Calculated properties

c-BN, under biaxial strain of +2% in the (111) plane, other dimensions fixed; PBEsol; average nearest-neighbor distance 1.564 angstrom; shortest center-to-vertex distance in the N coordination polyhedron 1.564 angstrom; first-shell N bond distance (max.) 1.590 angstrom
CaPt2GaPb in P4/nmm, -2.4% biaxial strain in the (001) plane, other dimensions held; r2SCAN; average nearest-neighbor distance 2.720 angstrom; shortest center-to-vertex distance in the Ga coordination polyhedron 2.516 angstrom; first-shell Ga bond distance (max.) 2.516 angstrom
tetragonal MnPd₃PtNi₃ in P4̄m2, tetragonal, using the MnFe₃PtNi₃ cell parameters; PBEsol (remark: doubtful); average nearest-neighbor distance 2.464 angstrom; average distance from the Pd site to its 12 nearest neighbors 2.547 angstrom
alpha-PbO, +6.75% [100]/[001] shear strain; r²SCAN+rVV10; average nearest-neighbor distance 2.307 angstrom; shortest center-to-vertex distance in the O coordination polyhedron 2.307 angstrom; first-shell O bond distance (max.) 2.322 angstrom
monoclinic Pd₆Pt in C2/m, monoclinic, using the Rh₆Pt cell parameters; r2SCAN; average nearest-neighbor distance 2.694 angstrom; average distance from the Pd site to its 12 nearest neighbors 2.701 angstrom
CuAgHgSnTe4 in I-4, +2.25% biaxial strain in the (001) plane, other dimensions held; r2SCAN; average nearest-neighbor distance 2.701 angstrom; shortest center-to-vertex distance in the Te coordination polyhedron 2.606 angstrom; first-shell Te bond distance (max.) 2.919 angstrom
trigonal NbSn₄S₆Se₄ in P3m1, trigonal, +1.2% [112̄0]/[11̄00] shear strain; r²SCAN+D3(BJ); average nearest-neighbor distance 2.590 angstrom; shortest center-to-vertex distance in the Nb coordination polyhedron 2.523 angstrom; first-shell Nb bond distance (max.) 2.657 angstrom
Y2Mo2O7 in Fd-3m, +1.6% uniaxial strain along [001], other dimensions held; r2SCAN; average nearest-neighbor distance 2.088 angstrom; shortest center-to-vertex distance in the Y coordination polyhedron 2.237 angstrom; first-shell Y bond distance (max.) 2.488 angstrom